Computed values

compound, symmetry, system, theory, remark, result
ordered MgIn₄.₅Ga₀.₅, P4/mmm, "Sn_In (site 1 of 4), with 5.56% tin", r²SCAN+SOC, -, electronic density of states near the Fermi level (within about 0.4 eV) 0.405 states/eV per atom
Sr₂GeS₄, Fddd, -, PBEsol, -, average volume per atom 27.2 A^3/atom
ordered W₀.₅Mo₀.₅C(100), Imm2, 7.2 Å thick layer, HSE06, doubtful: it includes the strain energy of another functional's geometry, surface energy 4.01 J/m^2
Co-Pt-Ni compound Co₂Pt₄Ni₃, C2/m, -, PBEsol+DMFT, -, largest screened d-shell local moment in the paramagnetic phase 1.470 Bohr magnetons; largest instantaneous d-shell moment m_inst 1.859 Bohr magnetons; mass enhancement m*/m 2.759